Computed values

Within r2SCAN with HSE06 band edges, manganese replacing tin in BiSnSbO$_6$ (space group P$\bar{3}$1c, no. 163) (remark: further charges may be stable) is found to have a 0–0 transition energy for hole capture starting from charge state -1 of 2.10 eV, a lattice relaxation energy for hole capture by the -1 charge state of 1.08 eV, a mean phonon energy ħω for hole capture at q = -1 of 54 meV, a lower limit of the Huang-Rhys parameter for hole capture at q = -1 of 20.1, a crossing-point barrier for nonradiative multiphonon hole capture by the center in charge state -1 of 0.24 eV and an emission peak energy for radiative hole capture in charge state -1 of 1.03 eV. Within DFT (r2SCAN), the (10$\bar{1}$0) facet of BaLaPt$_2$Zn$_2$ intermetallic (space group P$\bar{3}$m1, no. 164) (Zn (out of PtZn) termination above Pt (out of PtZn) and BaLa) is found to have an outward relaxation of surface Zn atoms relative to the slab center of -0.15 Å. Within DFT (r2SCAN), the (110) facet of strontium iridium boride (SrIr$_4$B$_4$) (space group P4$_2$/n, no. 86) (half a plane of Sr termination above B) is found to have a work function Φ of 2.59 eV. A vacant indium site in AgIn$_2$PSe$_2$ (space group I$\bar{4}$m2, no. 119) (under the most favorable growth conditions for the defect) was studied in r2SCAN+rVV10 with HSE06 band edges (remark: further charges may be stable), where its E$_{form}$ (E$_F$ at midgap) equals 3.07 eV. Tantalum replacing molybdenum in AgMoO$_2$(PO$_4$) (space group P2$_1$/c, no. 14) (4e site, x = 0.38, y = 0.6, z = 0.13, in the growth limit that most favours the defect) was studied in r2SCAN with HSE06 band edges, where its E$_{form}$ (E$_F$ at midgap) equals 1.60 eV. Holmium replacing scandium in ordered Sc$_{0.25}$Ga$_{0.75}$N (space group Cm, no. 8) was studied in r2SCAN with HSE06 band edges, where its free-to-bound emission linewidth at room temperature (electron capture in charge state +1) equals 0.44 eV. Within hybrid DFT (HSE06), migration of the chlorine interstitial in hafnium(IV) silicate (HfSiO$_4$) (zircon-type, -1 charge state) (remark: In r2SCAN a form with the displaced host atom further from the guest, or the host further rearranged, lies up to 0.6 eV below the lowest compact form; this method missed its lab check) is found to have a migration energy barrier in the [0 0 1] direction of 0.08 eV. Bismuth on the nitrogen site in antiperovskite Mg$_3$BiN (under the most favorable growth conditions for the defect) was studied in r2SCAN with HSE06 band edges, where its defect formation energy at the valence band maximum (q = +3) equals 4.52 eV, its defect formation energy at the valence band maximum (q = +2) equals 4.04 eV, its defect formation energy at the valence band maximum (q = +1) equals 4.01 eV and its defect formation energy at the valence band maximum (q = 0) equals 4.25 eV. A scandium interstitial in spinel CdSc$_2$Se$_4$ was studied in r2SCAN+rVV10 with HSE06 band edges (remark: further charges may be stable), where its number of unpaired electrons in the +3 charge state equals 0.00, its number of unpaired electrons in the +2 charge state equals 1 and its number of unpaired electrons in the +1 charge state equals 0.00. Within r2SCAN with HSE06 band edges, a vacant boron site in Tm$_3$B$_5$O$_{12}$ (space group Pmna, no. 53) (lattice site 8i, frac. coords [0.2, 0.47, 0.15]) (remark: 4f levels left out) is found to have a transition level ε(3-/2-) measured from the VBM of 2.63 eV and a transition level ε(3-/2-) measured down from the CBM of 4.54 eV. Within r2SCAN+rVV10, a Mg$_3$Se$_2$S(010) slab (space group Cc, no. 9) (Mg$_2$Se$_2$ termination above Mg$_2$SeS, from the bulk band edges) is found to have an IP of 6.62 eV. Within hybrid DFT (HSE06), interstitial H in Sr4RhTaO8 (space group Cmmm) is found to have a transition level ε(0/+) measured from the VBM of 2.43 eV, a transition level ε(0/+) measured down from the CBM of 1.07 eV, a transition level ε(-/0) measured from the VBM of 2.50 eV and a transition level ε(-/0) measured down from the CBM of 1.00 eV. Al on Mg's site in Ba3MgTa2O9 (space group P-3m1) (in the growth that favours it most) was studied in r2SCAN with HSE06 band edges (remark: further charges may be stable), where its E$_{form}$ (E$_F$ at midgap) equals -1.48 eV. Within DFT (r2SCAN), the (10$\bar{1}$0) facet of gadolinium nickel phosphide (GdNiP) (space group P6$_3$/mmc, no. 194) (0.5 Gd (out of 2 Gd) termination above Ni (out of NiP), P (out of NiP), 1.5 Gd (out of 2 Gd) and NiP) is found to have a work function Φ of 2.86 eV. A complex of zinc replacing gallium and beryllium replacing gallium in CuAu-I ordered In$_{0.5}$Ga$_{0.5}$As (ordered alloy phase) was studied in hybrid DFT (HSE06), where its binding energy for Be$_{\mathrm{Ga}}$′ + Zn$_{\mathrm{Ga}}$′ ⇌ (Be$_{\mathrm{Ga}}$-Zn$_{\mathrm{Ga}}$)′′ (positive = bound) equals -0.26 eV. Fluorine replacing selenium in silicon(IV) selenide (SiSe$_2$) (space group I$\bar{4}$2d, no. 122) (under the most favorable growth conditions for the defect) was studied in r2SCAN+rVV10 with HSE06 band edges, where its E$_{form}$ (E$_F$ at midgap) equals 1.65 eV. Within hybrid DFT (HSE06), the (010) facet of gunningite (ZnSO$_4$·H$_2$O) (2 O termination above 2 H, from the bulk band edges) is found to have an IP of 9.47 eV. The (010) facet of strontium lanthanum iridium oxide (SrLa$_2$IrO$_6$) (space group P2$_1$/c, no. 14) (O termination above O and LaO, from the bulk band edges) was studied in DFT (r2SCAN), where its E$_{vac}$ − E$_{CBM}$ equals 3.16 eV. BiTeI (space group P3m1) was studied in r2SCAN+rVV10, where its exfoliation energy equals 15.4 meV/Å², its exfoliation energy per atom equals 84 meV per atom and its work function difference ΔΦ between the two faces of the monolayer equals 0.38 eV. Within DFT (r2SCAN), a hole trapped by its own lattice distortion in Y$_2$OS$_2$ (space group P2$_1$/c, no. 14) is found to have a trapping energy E$_{trap}$ of 0.09 eV, a height of the level above the top of the valence band of 0.86 eV and a strain energy of the distorted lattice of 0.77 eV. Within DFT (r2SCAN), the (001) facet of calcium indium germanide (Ca$_4$InGe$_4$) (space group C2/c, no. 15) (half a plane of In termination above Ca) is found to have a work function Φ of 2.62 eV. Within r2SCAN+rVV10 with HSE06 band edges, tellurium on the cadmium site in ordered Mg$_{0.75}$Cd$_{0.25}$Te (space group P$\bar{4}$m2, no. 115) (under the most favorable growth conditions for the defect) is found to have a defect formation energy at the valence band maximum (q = +2) of 0.39 eV, a defect formation energy at the valence band maximum (q = +1) of 0.73 eV, a defect formation energy at the valence band maximum (q = 0) of 1.52 eV, a defect formation energy at the valence band maximum (q = -1) of 3.22 eV and a defect formation energy at the valence band maximum (q = -2) of 4.94 eV. A complex of oxygen replacing nitrogen and beryllium replacing boron in zinc-blende boron nitride was studied in DFT (r2SCAN) (remark: at or just beyond a band edge in HSE06), where its transition level ε(2-/0) measured from the VBM equals 5.42 eV. an ordered Mg$_{0.5}$Cd$_{0.5}$SiP$_2$(110) slab (space group I$\bar{4}$, no. 82) (P termination above MgSi, from the bulk band edges) was studied in hybrid DFT (HSE06), where its E$_{vac}$ − E$_{CBM}$ equals 3.72 eV.